DFT results

I$_{4}$KP$_{3}$ (P$\bar{1}$) / HSE / calculated band gap: 2.37 eV
Li$_{25}$PdTe$_{13}$ (Pmmm) / r²SCAN / largest atomic moment: 0.47 μB / magnetisation: 0.00 T / lead of parallel spins over the best other order: -1 meV per magnetic atom
Cr$_{2}$Ga$_{3}$Si (C2) / r²SCAN / largest atomic moment: 2.86 μB / magnetisation: 0.01 T / size of the spin polarisation at Fermi level: 1 %
Fe$_{3}$ScSiTi (P6$_{3}$mc) / r²SCAN / net moment: 0.69 μB per atom
N$_{5}$NbSrZr$_{2}$ (C2/m) / r²SCAN / density: 5.96 g/cm³ / energy above competing phases: 17 meV/atom / cohesive energy: 6.35 eV/atom / states at Fermi level: 0.08 per eV per atom
NH$_{4}$Cu$_{2}$F$_{5}$·NH$_{3}$ (Cc) / r2SCAN+rVV10 / net moment: 0.00 μB per atom
FeNi$_{2}$Re (P$\bar{1}$) / r²SCAN (remark: the magnetic order is undecided) / net moment: 1.04 μB per atom
AsCuMnNaTe (P3m1) / r²SCAN / density: 5.06 g/cm³ / energy above competing phases: 87 meV/atom / cohesive energy: 3.15 eV/atom / states at Fermi level: 0.31 per eV per atom
BaCoN (Pnma) / r²SCAN / shear modulus: 23 GPa / Young's modulus: 61 GPa
Cl$_{7}$FeSe (P1) / r2SCAN+U+rVV10 / largest atomic moment: 3.87 μB / magnetisation: 0.00 T / lead of parallel spins over the best other order: -2 meV per magnetic atom
GeW$_{6}$ (Pmmm) / r²SCAN / net moment: 0.00 μB per atom
Cr$_{3}$Se$_{2}$Te (P6$_{3}$/mmc) / r2SCAN+rVV10 / net moment: 2.00 μB per atom
NiFeHfO5 (P21/c) / r2SCAN+U+rVV10 / net moment: 0.12 μB per atom
GeO$_{4}$Ru (Cmmm) / r²SCAN / density: 6.57 g/cm³ / energy above competing phases: 61 meV/atom / cohesive energy: 5.03 eV/atom
Mn$_{2}$B (dimanganese boride) (P6$_{2}$22) / r²SCAN / largest atomic moment: 2.55 μB / magnetisation: 0.00 T / size of the spin polarisation at Fermi level: 0.00 % / lead of parallel spins over the best other order: -315 meV per magnetic atom
Cs10MoAs14O2S2I2 (P1), (1-12) surface / r²SCAN / surface energy: 0.13 J/m²